First-principles data

crystal  space group  functional  result
LaScGe$_2$O$_7$  C2  HSE06  HSE06 Young's modulus 130 GPa; rigidity modulus 49 GPa; bulk modulus (K) 127 GPa; Debye temperature (Θ$_D$) 442 K
CaHoV$_2$O$_6$  Pc  HSE06  HSE06 Young's modulus 259 GPa; rigidity modulus 101 GPa; bulk modulus (K) 195 GPa; lowest shear modulus over all planes and directions 84.4 GPa; A$_U$ 0.082
RbRh5S8  C2/m  HSE06  HSE06 Young's modulus 97 GPa; rigidity modulus 38 GPa; bulk modulus (K) 79 GPa; lowest shear modulus over all planes and directions 20.9 GPa; lowest Poisson's ratio ν for any loading and transverse direction 0.107
Ba$_3$Ti$_4$O$_9$  R$\bar{3}$m  HSE06  HSE06 Young's modulus 162 GPa; modulus of rigidity from HSE06 62 GPa; bulk modulus calculated with the HSE06 hybrid functional 134 GPa; specific stiffness (E/ρ) 27.9 GPa cm³/g
Mn2Ti3O8  P4332  HSE06  HSE06 Young's modulus 121 GPa; modulus of rigidity from HSE06 45 GPa; bulk modulus (K) 134.9 GPa
KY$_5$S$_8$  C2/m  HSE06  HSE06 Young's modulus 52 GPa; rigidity modulus 20 GPa; bulk modulus (K) 39 GPa; lowest shear modulus over all planes and directions 12.5 GPa; lowest Poisson's ratio ν for any loading and transverse direction 0.051
In$_2$SnS  I$\bar{4}$2d  HSE06  HSE06 Young's modulus 48 GPa; modulus of rigidity from HSE06 18 GPa; bulk modulus (K) 42.3 GPa